Task: estimate the r²SCAN shifted to the HSE06 gap result for rhombohedral MgSc2SnO6 (space group R3).
Answer: onset of direct absorption at 1 per μm 5.59 eV, computed onset above band gap 0.02 eV, onset of direct absorption at 10 per μm 6.13 eV, direct absorption at 589 nm 0.00 per μm and efficiency of an ideal solar cell 0.5 μm thick by direct absorption 0.0 %

Task: estimate the r2SCAN result for Ti2Ir6B (space group P4/mmm).
Answer: interband ε2 (0.5 eV) 14, interband ε2 (0.75 eV) 18, interband ε2 (1 eV) 26, interband ε2 (1.25 eV) 25, interband ε2 (1.5 eV) 19 and interband ε2 (2 eV) 35

Task: estimate the r²SCAN+U result for tetragonal Sr3Fe2TiO9 (space group P4/mmm).
Answer: site moments (Fe) 3.49 μB

Task: estimate the r2SCAN result for cubic KCaCoH6 (space group F-43m).
Answer: energy above hull 0.0 meV/atom, cohesive energy 2.84 eV/atom and density 2.45 g/cm³

Q: What does r²SCAN+rVV10 give for trigonal AgCdInCl6 (space group P-31c)?
A: The mean Bader charge (Ag) is 0.67 e, the mean Bader charge (Cd) is 1.22 e, the mean Bader charge (In) is 1.74 e and the mean Bader charge (Cl) is -0.61 e.

Q: What does r²SCAN shifted to the HSE06 gap give for orthorhombic Ca2UN3 (space group Immm)?
A: The computed onset above band gap is 0.18 eV, the onset of direct absorption at 10 per μm is 4.16 eV, the direct absorption at 589 nm is 0.00 per μm and the efficiency of an ideal solar cell 0.5 μm thick by direct absorption is 10.0 %.

Task: estimate the r²SCAN+U+rVV10 result for Rb2AgCrCl6 (space group P-3m1).
Answer: electron density of states mass 7.0 m_e, effective density of conduction states at 300 K 4.7e+20 per cm³, distance to the next conduction band of its spin 0.09 eV, hole mass 10 m_e, hole density of states mass 16 m_e and effective density of valence states at 300 K 1.5e+21 per cm³

Q: What does r2SCAN give for cubic Mn2RhSi (space group F-43m)?
A: The absorption of a small sphere in water (400 to 700 nm) is 13 μm²/μm³ and the absorption of a small sphere in water (700 to 1350 nm) is 5.5 μm²/μm³.

Task: estimate the r2SCAN result for Sc2CuIn (space group P4/mmm).
Answer: permittivity at 633 nm (ε1) 2.3 and permittivity at 633 nm (ε2) 17

Task: estimate the r2SCAN result for monoclinic Ca2LaAu2 (space group P2_1/m).
Answer: states at the Fermi level per eV per atom of its element (Ca 3d) 0.50, states at the Fermi level per eV per atom of its element (La 5d) 1.10, states at the Fermi level per eV per atom of its element (La 4f) 0.14 and states at the Fermi level per eV per atom of its element (Au 5d) 0.043

Task: estimate the r2SCAN result for monoclinic PdCuGa6 (space group C2/m).
Answer: absorption of a small sphere in water (400 to 700 nm) 9.6 μm²/μm³ and absorption of a small sphere in water (700 to 1350 nm) 3.2 μm²/μm³

Task: estimate the r²SCAN+rVV10 result for SrMgBiI (space group R-3m).
Answer: mean Bader basin volume (Sr) 21.0 Å³, mean Bader basin volume (Mg) 8.3 Å³, mean Bader basin volume (Bi) 59.9 Å³ and mean Bader basin volume (I) 56.5 Å³

Q: What does r2SCAN give for orthorhombic BaPd2Ge2 (space group Cmcm)?
A: The plasma frequency is 3.15 eV, the rms Fermi velocity is 5.57 ×10⁵ m/s, the resistivity times mean free path is 29.0 ×10⁻¹⁶ Ω m², the lowest plasma frequency is 2.79 eV, the highest plasma frequency is 3.37 eV and the resistivity times mean free path along best axis is 26.9 ×10⁻¹⁶ Ω m².

Q: What does r2SCAN give for CaCo2BP (space group I4mm)?
A: The nearest neighbours (Co–B) is 1.99 Å, the nearest neighbours (Co–P) is 2.16 Å and the nearest neighbours (Ca–P) is 2.96 Å.

Task: estimate the r²SCAN+rVV10 result for monoclinic Tl3Mn2UTe6 (space group C2/m).
Answer: energy above hull 15 meV/atom, cohesive energy 3.49 eV/atom, density 7.67 g/cm³ and formation energy with spin-orbit coupling -0.551 eV/atom

Task: estimate the r2SCAN result for monoclinic Na2CdSi2S6 (space group Cc).
Answer: field gradient Vzz (Cd) -2.28 ×10²¹ V/m² and field gradient's asymmetry (Cd) 0.59